DFT results

PBEsol on r2SCAN+rVV10 geometries gives an m-ZrO2 (-111) slab in vacuum (P21/c, 6 cation layers) (clean surfaces, 1 substitutional Ce for Zr in a 44 Å² lateral cell, dopants in the second cation layer) (remark: not checked against measurements) a Ce solution energy with fluorite CeO2 as the Ce source and monoclinic ZrO2 as the sink of 0.727 eV per Ce and a doping-induced change in the vacuum level difference (dopant-side surface minus opposite surface) of -0.02 eV. one-shot HSE06 on r2SCAN+rVV10 orbitals and geometries predicts that a polar o-phase (Pca21) HfO2 (100) film with 6 layers of metal ions and vacuum on both sides (polarization along c, 1×2 in-plane cell, no adsorbates, 1 Ce-for-Hf substitutions per 51 Å² cell, dopants one cation layer below the surface) (remark: not checked against measurements) has a Ce solution energy with fluorite CeO2 as the Ce source and monoclinic HfO2 as the sink of 0.486 eV per Ce.